Computed values

Task: estimate the DFT (r2SCAN) result for Sc<sub>2</sub>Fe<sub>3</sub>Si (0001) (P6<sub>3</sub>/mmc, hexagonal).
Answer: workfunction 3.4 eV

Task: estimate the DFT (r2SCAN) result for La<sub>2</sub>Rh<sub>3</sub>Al<sub>5</sub> (101) (Ibam, orthorhombic).
Answer: workfunction 3.6 eV

Q: What does DFT (r2SCAN) give for the (013) surface of HfTaRe (Imma)?
A: The workfunction is 4.0 eV.

Q: What does r²SCAN+rVV10 give for Cu<sub>2</sub>SBr (102) (I-42d, tetragonal)?
A: The workfunction is 5.8 eV.

Task: estimate the DFT (r2SCAN) result for the (20-21) surface of alpha-MnAs (P63/mmc).
Answer: workfunction 4.7 eV

Task: estimate the DFT (r2SCAN) result for the (001) surface of NdMnSi (P4/nmm).
Answer: workfunction 2.6 eV

Task: estimate the DFT (r2SCAN) result for the (112) surface of LaPr3 (I4/mmm).
Answer: workfunction 3.2 eV

Q: What does DFT (r2SCAN) give for the (120) surface of Ta4Ga2N (Pbam)?
A: The workfunction is 4.4 eV.